Computed values

[HSE06 on r2SCAN+rVV10 geometries] cubic zinc-blende AlN with 25% of the cations substituted by In, fully relaxed Al36In12N48 supercell, one special quasi-random structure (remark: not checked against measurements): valence-band maximum relative to that of the wurtzite phase, aligned at the anions = -0.35 eV, conduction band minimum relative to that of the wurtzite phase, anion-aligned = -0.18 eV
[detailed balance with unit sticking on r2SCAN+rVV10//rev-vdW-DF2] HCl/TaSi2(10-12) (Si-terminated) (remark: the same calculation in rev-vdW-DF2 missed its lab check on binding energies): log10 of the desorption rate constant in s⁻¹ at 200 °C = 11.8, log10 of the desorption rate constant in s⁻¹ at 300 °C = 12.1, log10 of the desorption rate constant in s⁻¹ at 400 °C = 12.3
[CCSD(T)//ωB97X-D3(BJ)] the gas-phase dissociation MoO2Br → MoOBr + O (remark: not checked against measurements; some of this molecule's thresholds have a large triples correction): dissociation energy at 0 K = 6.33 eV
[PBEsol ΔSCF on r2SCAN+rVV10 geometries] β-Si3N4 (10-10) with surface densities of 4.5 nm⁻² for NH2 and 4.5 nm⁻² for NH, Hf atom (in C6H18HfN3; bonded to 3 N, and to 2 N of the surface) of the adsorbed product of the step N-H* + Hf(NMe2)4 → N-Hf(NMe2)3* + HNMe2, adsorbed at an areal density of 0.76/nm² (remark: its lab check passed, but had no case like this; its calibration, in a metal, may not carry over; the product may have lower forms; less sure for a transition metal in a compound): Hf 4f7/2 binding energy (referenced to the vacuum level of the adsorbate-free surface, calibrated to one measured line) = 18.94 eV
[r2SCAN meta-GGA] zinc-blende AlAs (F-43m, #216), Co_i (remark: a lower state may be missing): no. of unpaired electrons for defect charge +1 = 2, no. of unpaired electrons for defect charge -1 = 0.0, local magnetic moment on the Co atom in charge state +1, within its PAW sphere = 1.81 Bohr magnetons
[PBEsol ΔSCF on r2SCAN geometries] wurtzite GaN (P63mc), B on Ga's site next to interstitial F, charge -1, atom: N with 1 B at 1.63 Å and 3 Ga at 1.93 to 2.01 Å, 1.6 Å from the defect (remark: such values missed their lab check): ΔEB(N 1s) relative to the perfect crystal = -0.15 eV
[r2SCAN+rVV10//rev-vdW-DF2] elementary step AlI2* → AlI* + I* at the Al/Ni-terminated (110) surface of NiAl (remark: this method puts whole depositions too far uphill): ΔE_rxn (species adsorbed separately) = -0.24 eV
[LAK on r2SCAN geometries] amorphous Ga-Zn-O with Ga:Zn = 5:1, Ga atom (neighbours O at 1.80, 1.84, 1.89 and 1.91 Å; nearest metal Ga at 2.88 Å; 3.98 Å from the defect) at interstitial H (charge 0; as H on metal; nearest metals Zn at 1.9 Å, Ga at 1.9 Å, Ga at 2.2 Å, Ga at 2.9 Å and Zn at 2.9 Å) (remark: a learned potential made the glass; this form is never the stable one in HSE06): site-projected s spin magnetisation (PAW sphere) = 0.002 electrons, α minus β p-electron population in the atom's PAW sphere = 0.005 electrons, atomic d spin population ρd within the PAW radius = 0.003 electrons
[RPBE] W (Im-3m), Au on W's site (remark: the same calculation in PBEsol missed its lab check): relaxation volume = 1.8 Å³, formation energy sensitivity to equibiaxial tensile strain in the (110) plane, ∂E_form/∂ε = -39 meV/%, strain coefficient of the formation energy for uniaxial stress along [100], tension positive = -15 meV/%
[PBE0-D3(BJ)//ωB97X-D3(BJ)] gas-phase dissociative ionization e⁻ + SbH2(SMe) → SbH(SMe)⁺ + H + 2 e⁻ (remark: not checked against measurements): thermochemical threshold Eth(0 K) = 9.99 eV
[HSE06 on r2SCAN+rVV10 geometries] polar orthorhombic (Pca21) HfO2 with Sr on 6.25% of the cation sites and compensating vacancies on 3.12% of the O sites, (111) film at -2% biaxial strain, one quasi-random Hf30Sr2O62 cell (remark: not checked against measurements): theoretical band-gap energy (counting any defect levels) = 5.43 eV
[r2SCAN+rVV10] amorphous Si46N32C26H28 (SiCN:H, [H] = 21 at.%), reaction Si-H + H2O → Si-OH + H2 of one molecule with one Si-H bond, single site chosen for low TS energy, bond length: 1.49 Å, attacked Si coordination: 1 H + 1 N + 2 C, leaving H coordination: 1 Si (remark: this method missed its lab check on reaction energies; the glass is a bond-switching model; this glass's gap and easiest reactions may be those of defects): reaction energy (relative to the gas-phase molecule and pristine glass, by-product in the gas phase, negative if exothermic) = -1.06 eV
[r2SCAN meta-GGA] polar orthorhombic (Pca21) HfO2 with Yb on 6.25% of the cation sites and compensating vacancies on 1.56% of the O sites, stress-free, one quasi-random Hf30Yb2O63 cell, single domain, axis 1 the long one and 3 along the polarization as counted from fluorite (remark: not checked against measurements): e33 = -1.17 C/m2, e31 = -1.57 C/m2, e32 = -1.36 C/m2, e15 = -0.24 C/m2, e24 = 0.60 C/m2
[PBEsol ΔSCF on r2SCAN+rVV10 geometries] bare tetragonal SrTiO3(001), SrO-ended (remark: its lab check passed, but had no case like this; the real surface's full reconstruction is left out): O 1s core-level binding energy of an interior atom about 4 Å below the surface (relative to vacuum, calibrated against one experimental peak) = 531.76 eV
[harmonic transition-state theory on r2SCAN+rVV10//rev-vdW-DF2] surface step MoO(OH)I2* + H* → MoOI2* + H2O* on the (110) face of molybdenum (remark: the same calculation in rev-vdW-DF2 missed its lab check on barriers; only an estimate, as no saddle converged; further bonds break past the saddle): log10 k_fwd (s⁻¹ per site, unit coverages) at 200 °C = -3.8, log10 k_fwd (s⁻¹ per site, unit coverages) at 300 °C = -0.8, log10 k_fwd (s⁻¹ per site, unit coverages) at 400 °C = 1.3, base-10 logarithm of the per-site reverse rate constant in s⁻¹ at 300 °C and unit coverages = 10.2
[r2SCAN+rVV10] hydroxylated (-111) face of monoclinic-phase HfO2 bearing 2.3 terminal and 2.3 bridging OH groups per square nanometer, surface O atom (bonded to 2 Hf, and to Hf of the adsorbate; 0.6 Å below the adsorbate-free surface's top heavy atom) beside the adsorbed product of the step (O)2HfCl2* + H2O → (O)2HfCl(OH)* + HCl (earlier: HfCl4 binds at O-H and loses Cl as HCl, then the grafted group loses Cl as HCl to another O-H), adsorbed at an areal density of 0.76/nm² (remark: the product may have lower forms): min. O-Hf bond distance = 2.08 Å, O-Hf bond length (max) = 2.27 Å, O–Hf bond length to the adsorbate = 1.91 Å
[PBEsol at r2SCAN's lattice] c-Si, (Zn_Si–C_Si) defect complex, charge -1, Cs but nearly C3v symmetry, local vibrational mode: the 2nd highest of 3: harmonic wavenumber for a supercell of 64 lattice sites with single-k-point sampling = 653 1/cm
[DD-PBE0] substitutional nitrogen impurity (N_O) in low-density (5.24 g cm⁻³) amorphous InGaZnO4, Fermi energy at the conduction band edge, ½N2 and ½O2 reference states, O site formerly bound to Ga (1.91 Å), Zn (1.95 Å), In (2.17 Å) (remark: a learned potential made the glass; not checked against measurements, and a related check on crystals missed; one site in one model): defect formation energy, q = +1 = 6.82 eV, defect formation energy, q = -1 = 2.85 eV
[r2SCAN + T-matrix] 4H-SiC, Ir_C, polytype 4H, cubic (k) C lattice site, charge state q = +1 (remark: not checked against measurements; the defect's scattering is probably a little low; a weak resonance can come from the cell's size): phonon frequency at the scattering resonance = 2.2 THz
[harmonic transition-state theory on RPBE//rev-vdW-DF2] the reaction Ru(C2H5)* + O* → Ru(C2H4)* + OH* on Ru(0001): log10 k_fwd (s⁻¹ per site, unit coverages) at 200 °C = 1.6, log10 k_fwd (s⁻¹ per site, unit coverages) at 300 °C = 3.5, log10 k_fwd (s⁻¹ per site, unit coverages) at 400 °C = 4.9, base-10 logarithm of the per-site reverse rate constant in s⁻¹ at 300 °C and unit coverages = 11.2
[rev-vdW-DF2] NH adlayer on the Ni(111) surface, 0.85 nm² of surface per periodic cell (remark: the surface itself rearranges): Φ(θ = 11.8 nm⁻²) = 3.00 eV, average net Bader charge on each adsorbate at 11.8 nm^-2 = -0.63 e, Φ(θ = 13.0 nm⁻²) = 2.56 eV, average net Bader charge on each adsorbate at 13.0 nm^-2 = -0.60 e, Φ(θ = 14.2 nm⁻²) = 2.43 eV, average net Bader charge on each adsorbate at 14.2 nm^-2 = -0.59 e
[DFT-LDA] Lu-doped wurtzite AlN with Lu on 33.3% of cation sites, zero stress, one Al32Lu16N48 SQS supercell, best unconstrained minimum-energy path found for switching 48 f.u. (remark: not checked against measurements): polarisation switching barrier = 53.6 meV per formula unit
[HSE06 on r2SCAN geometries] a-In–Ga–Zn–O with cation ratio In:Ga:Zn = 1:3:2, O atom (bonded to 2 Ga and 1 Zn; 2.48 Å from the defect) at an O vacancy holding one H (charge -1; as H on metal; the missing O was bonded to 1 In and 3 Ga; nearest metals Ga at 1.8 Å, Ga at 2.2 Å, In at 2.2 Å, Ga at 2.4 Å and Ga at 3.0 Å) (remark: such values missed their lab check; a learned potential made the glass; metals trap two of the electrons, and in HSE06 such forms are almost never as stable as charge +1; includes a lasting rearrangement of the glass; the sign means little, as η is near 1): ¹⁷O NMR quadrupolar coupling parameter C_Q = 5.43 MHz
[r2SCAN on HSE06 geometries] α-quartz SiO2 (P3221), C on Si's site next to P on Si's site, charge 0, spin 1/2, about C1 symmetry, nucleus: Si with 4 O at 1.61 to 1.63 Å, 2.7 Å from the atom with the most spin (remark: this charge is never the stable one): Voronoi spin population of the atom = 0.005 electrons
[CCSD(T)//ωB97X-D3(BJ)] gas-phase ion-pair formation e⁻ + NiCp → Ni⁺ + Cp⁻ + e⁻ (remark: not checked against measurements): thermochemical threshold Eth(0 K) = 9.05 eV
[HSE06 hybrid DFT] interstitial hydrogen in amorphous indium gallium oxide (In:Ga = 1:2), model 7 (180 atoms/cell) (remark: a learned potential made the glass; not checked against measurements; the RPA puts such levels lower in energy): E_CBM − ε(+1/-1) for the lowest-energy site at each q (hydride only at q = -1) = -0.70 eV, energy of the conduction band minimum relative to the (+1/-1) transition level, between each charge state's most favourable site = -0.50 eV
[optB88-vdW//rev-vdW-DF2] Al(CH3)Cl_ads → Al(CH3)_ads + Cl_ads on aluminum-terminated theta-phase CuAl2(001) (remark: the same calculation in rev-vdW-DF2 missed its lab check): forward barrier Ea,fwd, referenced to the adsorbed reactant = 0.45 eV
[optB88-vdW//rev-vdW-DF2] Rh(cyclo[CCHCHCHCH])/Rh(211) (remark: the same calculation in rev-vdW-DF2 missed its lab check): formation energy relative to Rh(s), CH4(g) and H2(g) = 4.58 eV
[r2SCAN meta-GGA] amorphous In-Ga-O with In:Ga = 1:1, O atom (neighbours Ga at 1.86 Å (which has 4 O), Ga at 1.90 Å (4 O), Ga at 1.92 Å (4 O); 2.61 Å from the defect) at an O vacancy (charge 0; the missing O was bonded to 2 In and 1 Ga; nearest metals In at 1.6 Å, In at 1.8 Å, Ga at 2.2 Å, Ga at 3.6 Å and Ga at 3.7 Å) (remark: not checked against measurements; a learned potential made the glass; with the core hole its sign may differ): O 1s BE shift (initial state only) vs. mean O BE of the defect-free film = 1.01 eV, change in the atom's initial-state O 1s binding energy on introducing the defect = 0.55 eV
[LAK on r2SCAN geometries] a-In–Ga–Zn–O with cation ratio In:Ga:Zn = 5:1:6, In atom (with a share of the trapped electrons; neighbours O at 2.10, 2.21, 2.26 and 2.60 Å; nearest metal In at 2.86 Å; 4.55 Å from the defect) at interstitial H (charge -1; as a hydroxyl; nearest metals Zn at 2.4 Å, Zn at 2.5 Å, In at 2.6 Å, In at 2.6 Å and In at 3.1 Å) (remark: such values missed their lab check, which had only other elements; a learned potential made the glass; it may ionize in a larger cell; metals trap two of the electrons, and in HSE06 such forms are almost never as stable as charge +1; includes a lasting rearrangement of the glass): ¹¹⁵In quadrupolar coupling constant C_Q = -337 MHz, asymmetry parameter of the nuclear quadrupole interaction = 0.15
[ωB97X-D3(BJ)] gaseous CFI, name: fluoroiodomethylene: harmonic wave number ν̃ of vibration 1 of 3 in order of increasing energy = 307 1/cm, harmonic wave number ν̃ of vibration 2 of 3 in order of increasing energy = 615 1/cm, harmonic wave number ν̃ of vibration 3 of 3 in order of increasing energy = 1217 1/cm
[rev-vdW-DF2//r2SCAN+rVV10] amorphous Al2O3 with 7.2 OH/nm², reaction APTES → C9H22NO3Si* + H* (by N-H scission; APTES = (3-aminopropyl)triethoxysilane), cell footprint 1.11 nm² (remark: not checked against measurements; one patch of a glass that a learned potential made; the slab has a lower form): ΔEr for forming the adsorbed products from the non-interacting reactants = -0.87 eV